DFT results

| Formula | Space group | System | Functional | Remark | Result |
|---|---|---|---|---|---|
| Ti₄NiAl₇ | Immm, no. 71 | (001) surface plane, 6.0-Å-thick slab | r2SCAN | - | mean distance to the nearest neighbour 2.677 Å; distance between the film's outermost nuclei 3.954 Å; shortest distance between two atoms 2.648 Å |
| Lu₂Te₃ | Fddd, no. 70 | (001) surface plane, 6.3-Å-thick slab | HSE06 | - | mean distance to the nearest neighbour 2.930 Å; distance between the film's outermost nuclei 4.341 Å; shortest distance between two atoms 2.891 Å |
| LaIrGe | P6₃/mmc, no. 194 | (112̄0) surface plane, 4.3-Å-thick slab | r2SCAN | - | mean distance to the nearest neighbour 2.593 Å; distance between the film's outermost nuclei 3.085 Å; shortest distance between two atoms 2.403 Å |
| Hf5TaC6 | C2/m | (010) surface, 4.9 Å film | r2SCAN | - | mean distance to the nearest neighbour 2.227 Å; distance between the film's outermost nuclei 3.096 Å; shortest distance between two atoms 2.213 Å |
| TaMn₅Al₄ | P4/mmm, no. 123 | (101) surface plane, 11.7-Å-thick slab | PBEsol | - | mean distance to the nearest neighbour 2.512 Å; distance between the film's outermost nuclei 11.32 Å; shortest distance between two atoms 2.426 Å |
| CsZnAs | P-6m2 | (11-20) surface, 8.4 Å film | HSE06 | - | mean distance to the nearest neighbour 2.743 Å; distance between the film's outermost nuclei 7.689 Å; shortest distance between two atoms 2.303 Å |
| Fe₂Al | P3̄m1, no. 164 | (0001) surface plane, 10.2-Å-thick slab | PBEsol | - | mean distance to the nearest neighbour 2.366 Å; distance between the film's outermost nuclei 8.790 Å; shortest distance between two atoms 2.249 Å |
| BaAu | Pnma | (100) surface, 16.5 Å film | PBEsol | - | mean distance to the nearest neighbour 3.144 Å; distance between the film's outermost nuclei 15.21 Å; shortest distance between two atoms 3.005 Å |
| MgAg₃Zn₃ | - | film with its surfaces parallel to the (0001) planes, thickness ≈ 9 Å, indices referred to the ordered cell, Hg substituted for the outermost Ag | PBEsol | - | mean distance to the nearest neighbour 2.735 Å; height between the outermost atoms 7.524 Å; distance from a replaced site to the nearest atom of the rest of the film 2.781 Å |
| LaRhPdIn₂ | P4/nmm, no. 129 | (100) surface plane, 9.1-Å-thick slab | r2SCAN | - | mean distance to the nearest neighbour 2.606 Å; distance between the film's outermost nuclei 8.225 Å; shortest distance between two atoms 2.458 Å |
| UCuSb₂ | P4/nmm, no. 129 | (101) surface plane, 7.8-Å-thick slab | PBEsol | - | mean distance to the nearest neighbour 2.791 Å; distance between the film's outermost nuclei 6.880 Å; shortest distance between two atoms 2.540 Å |
| BaMnWO₆ | P312, no. 149 | (112̄0) surface plane, 10.2-Å-thick slab | HSE06 | - | mean distance to the nearest neighbour 1.912 Å; distance between the film's outermost nuclei 9.793 Å; shortest distance between two atoms 1.673 Å |
| Zr₂Ti₂N₃ | C2/m, no. 12 | (001) surface plane, 15.3-Å-thick slab | r2SCAN | - | mean distance to the nearest neighbour 2.097 Å; distance between the film's outermost nuclei 13.57 Å; shortest distance between two atoms 1.950 Å |
| VGa3 | I4/mmm | (100) surface, 7.4 Å film | r2SCAN | - | mean distance to the nearest neighbour 2.609 Å; distance between the film's outermost nuclei 5.815 Å; shortest distance between two atoms 2.538 Å |
| La₃GaSi | P2₁/m, no. 11 | (010) surface plane, 4.9-Å-thick slab | PBEsol | - | mean distance to the nearest neighbour 2.806 Å; distance between the film's outermost nuclei 3.162 Å; shortest distance between two atoms 2.499 Å |
| Tl₂ReCl₆ | Fm3̄m, no. 225 | (111) surface plane, 22.5-Å-thick slab | HSE06 | not the ground state | mean distance to the nearest neighbour 2.599 Å; distance between the film's outermost nuclei 20.06 Å; shortest distance between two atoms 2.342 Å |